First-principles data

- RhEu₂Si₃ (C222₁, no. 20): r²SCAN modulus of elasticity in shear 45 GPa, modulus of elasticity 114 GPa
- RbS (Pbam, no. 55): HSE06 computed energy gap 2.77 eV